DFT-PBEsol predicts that Ta₂O₅ (space group Pbam) (-3% biaxial strain in the (001) plane, other dimensions held) has a nearest-neighbor distance averaged over all atoms of 1.860 angstrom, a min. O–1NN distance of 1.814 angstrom and a longest center-to-vertex distance in the O coordination polyhedron of 2.019 angstrom. DFT-PBEsol gives NbSi₃C₃Sn (space group Cm) (on the lattice of GeSi3C3Sn) a nearest-neighbor distance averaged over all atoms of 2.029 angstrom and a mean Nb-site bond distance (CN = 4) of 2.394 angstrom. DFT-PBE predicts that LiAgSn₂ (space group P3̄m1) (on the lattice of LiCuSn2) has a nearest-neighbor distance averaged over all atoms of 2.775 angstrom and a mean Ag-site bond distance (CN = 8) of 2.786 angstrom. DFT-PBE gives β-Sn (space group I41/amd) (+3% biaxial strain in the (001) plane, other dimensions held) a nearest-neighbor distance averaged over all atoms of 3.160 angstrom, a min. Sn–1NN distance of 3.160 angstrom and a longest center-to-vertex distance in the Sn coordination polyhedron of 3.227 angstrom. DFT-PBE predicts that InAl2N3 (space group Cm) (+2.4% biaxial strain in the (010) plane, other dimensions held) has a nearest-neighbor distance averaged over all atoms of 1.973 angstrom, a min. N–1NN distance of 1.890 angstrom and a longest center-to-vertex distance in the N coordination polyhedron of 2.224 angstrom. DFT (LDA) predicts that TiSi (space group Cmmm) (+3% biaxial strain in the (001) plane, other dimensions held) has a nearest-neighbor distance averaged over all atoms of 2.638 angstrom, a min. Si–1NN distance of 2.638 angstrom and a longest center-to-vertex distance in the Si coordination polyhedron of 2.824 angstrom. DFT-PBE predicts that TiPtAl₂ (space group Fm3̄m) (+1% uniaxial strain along [110], other dimensions held) has a nearest-neighbor distance averaged over all atoms of 2.702 angstrom, a min. Al–1NN distance of 2.700 angstrom and a longest center-to-vertex distance in the Al coordination polyhedron of 2.724 angstrom. DFT-PBE gives CaPbS2 (space group P4/mmm) (on the lattice of CaPbSe2) a nearest-neighbor distance averaged over all atoms of 3.049 angstrom and a mean S-site bond distance (CN = 6) of 3.053 angstrom. DFT-PBEsol gives a free-standing 2D crystal of CuNiO₄ (+3% biaxial strain in its plane) a nearest-neighbor distance averaged over all atoms of 1.869 angstrom, a distance between the outermost atomic planes of 1.910 angstrom, a min. Ni–1NN distance of 1.855 angstrom and a longest center-to-vertex distance in the Ni coordination polyhedron of 1.874 angstrom. DFT-PBE predicts that LiPtF₆ (space group R3̄) (+1% uniaxial strain along [0001], other dimensions held) has a nearest-neighbor distance averaged over all atoms of 1.940 angstrom, a min. Li–1NN distance of 2.053 angstrom and a longest center-to-vertex distance in the Li coordination polyhedron of 2.053 angstrom. DFT-PBE gives In₂NP (space group P3m1) (+1.5% shear strain between [1-100] and [0001]) a nearest-neighbor distance averaged over all atoms of 2.295 angstrom, a min. N–1NN distance of 2.192 angstrom and a longest center-to-vertex distance in the N coordination polyhedron of 2.319 angstrom. DFT-PBEsol gives CdZnW₂O₈ (space group P2) (-3% biaxial strain in the (001) plane, other dimensions held) a nearest-neighbor distance averaged over all atoms of 1.879 angstrom, a min. O–1NN distance of 1.791 angstrom and a longest center-to-vertex distance in the O coordination polyhedron of 2.397 angstrom. DFT (LDA) gives La₂ScAlO₆ (space group P4/mmm) (on the lattice of La2FeAlO6) a nearest-neighbor distance averaged over all atoms of 1.994 angstrom and a mean Sc-site bond distance (CN = 6) of 1.911 angstrom. DFT-PBEsol gives MoGeSi (space group I4mm) (+1.5% uniaxial strain along [001], other dimensions held) a nearest-neighbor distance averaged over all atoms of 2.633 angstrom, a min. Mo–1NN distance of 2.626 angstrom and a longest center-to-vertex distance in the Mo coordination polyhedron of 2.790 angstrom. DFT-PBE predicts that hexagonal Gd₂O₃ (space group P3̄m1) (+2.4% uniaxial strain along [0001], other dimensions held) has a nearest-neighbor distance averaged over all atoms of 2.334 angstrom, a min. Gd–1NN distance of 2.256 angstrom and a longest center-to-vertex distance in the Gd coordination polyhedron of 2.646 angstrom. DFT-PBEsol predicts that AgSi₂ (space group I4/mcm) (on the lattice of CuSi2) has a nearest-neighbor distance averaged over all atoms of 2.328 angstrom and a mean Ag-site bond distance (CN = 10) of 2.522 angstrom. DFT-PBEsol predicts that a free-standing 2D crystal of In₂GaSb₃Se₉ has a nearest-neighbor distance averaged over all atoms of 2.699 angstrom, a distance between the outermost atomic planes of 6.497 angstrom, an a-axis lattice constant of 6.830 angstrom and a Se-site bond distance averaged over the first neighbor shell of 2.803 angstrom. DFT-PBEsol predicts that TiMoGe₂Si₂ (space group C2) (+2.4% biaxial strain in the (100) plane, other dimensions held) has a nearest-neighbor distance averaged over all atoms of 2.586 angstrom, a min. Ti–1NN distance of 2.613 angstrom and a longest center-to-vertex distance in the Ti coordination polyhedron of 3.332 angstrom. DFT-PBEsol predicts that Ag₅AuSn₂ (space group Pm) (on the lattice of Ag5CuSn2) has a nearest-neighbor distance averaged over all atoms of 2.881 angstrom and a mean Au-site bond distance (CN = 12) of 2.913 angstrom. DFT-PBE predicts that Ti₂CuAl (space group P4/mmm) (on the lattice of Pt2CuAl) has a nearest-neighbor distance averaged over all atoms of 2.671 angstrom and a mean Ti-site bond distance (CN = 12) of 2.724 angstrom. DFT-PBE predicts that Lu4O3Se3 (space group Cm) (on the lattice of Lu4O3S3) has a nearest-neighbor distance averaged over all atoms of 2.324 angstrom and a Se-site bond distance averaged over the first neighbor shell of 2.823 angstrom. DFT-PBE predicts that B-phase VO₂ (+2.25% shear strain between [010] and [100]) has a nearest-neighbor distance averaged over all atoms of 1.815 angstrom, a min. O–1NN distance of 1.700 angstrom and a longest center-to-vertex distance in the O coordination polyhedron of 2.110 angstrom. DFT-PBEsol predicts that Cd3Zn2O5 (space group R-3m) (on the lattice of Mg3Zn2O5) has a nearest-neighbor distance averaged over all atoms of 2.085 angstrom and a mean Cd-site bond distance (CN = 6) of 2.187 angstrom. DFT-PBE gives CdZnSSe (space group Cm) (+3% biaxial strain in the (010) plane, other dimensions held) a nearest-neighbor distance averaged over all atoms of 2.494 angstrom, a min. Cd–1NN distance of 2.591 angstrom and a longest center-to-vertex distance in the Cd coordination polyhedron of 2.742 angstrom.